Computed values

r2SCAN, for the best-conducting or the mean polarisation run on Cu7S3Cl4 in I-4m2, No. 119 finished: energy ħω_pl of the lowest plasma resonance (highest-conductivity or mean polarisation) = 1.87 eV
r2SCAN, for the best-conducting or the mean polarisation run on La4In3 in I4/mmm, No. 139 (remark: above a zero of ε1 at 0.51 eV that is too damped to count) finished: energy ħω_pl of the lowest plasma resonance (highest-conductivity or mean polarisation) = 11.54 eV
r2SCAN, for the best-conducting or the mean polarisation run on Zn2GaAl3 in P-3m1, No. 164 finished: energy ħω_pl of the lowest plasma resonance (highest-conductivity or mean polarisation) = 14.63 eV
r2SCAN, for the best-conducting or the mean polarisation run on Ca5La3Cu8O16 in P4/mmm, No. 123 finished: energy ħω_pl of the lowest plasma resonance (highest-conductivity or mean polarisation) = 1.88 eV
r2SCAN, for the best-conducting or the mean polarisation run on Al2H in P42/mnm, No. 136 finished: energy ħω_pl of the lowest plasma resonance (highest-conductivity or mean polarisation) = 16.72 eV
r2SCAN+rVV10, for the best-conducting or the mean polarisation run on Sr5Zr2Ti2NbN10 in P4, No. 75, wavelength: 1550, thickness: 10 finished: energy ħω_pl of the lowest plasma resonance (highest-conductivity or mean polarisation) = 1.01 eV
r2SCAN, for the best-conducting or the mean polarisation run on Y3Ge7 in Cmmm, No. 65 finished: energy ħω_pl of the lowest plasma resonance (highest-conductivity or mean polarisation) = 16.00 eV
r2SCAN, for the best-conducting or the mean polarisation run on LaYNi4As4 in P4/mmm (remark: above a zero of ε1 at 2.07 eV that is too damped to count) finished: energy ħω_pl of the lowest plasma resonance (highest-conductivity or mean polarisation) = 16.80 eV
r2SCAN+rVV10, for the best-conducting or the mean polarisation run on SrCuPF in P4/mmm, No. 123 finished: energy ħω_pl of the lowest plasma resonance (highest-conductivity or mean polarisation) = 1.15 eV
r2SCAN, for the best-conducting or the mean polarisation run on Ba4SrO4 in R-3m, No. 166 finished: energy ħω_pl of the lowest plasma resonance (highest-conductivity or mean polarisation) = 1.84 eV
r2SCAN, for the best-conducting or the mean polarisation run on MgSb2O in Pmna (remark: above a zero of ε1 at 0.21 eV that is too damped to count) finished: energy ħω_pl of the lowest plasma resonance (highest-conductivity or mean polarisation) = 5.09 eV
r2SCAN, for the best-conducting or the mean polarisation run on Li2InAl in R-3m, No. 166 (remark: above a zero of ε1 at 0.52 eV that is too damped to count) finished: energy ħω_pl of the lowest plasma resonance (highest-conductivity or mean polarisation) = 12.37 eV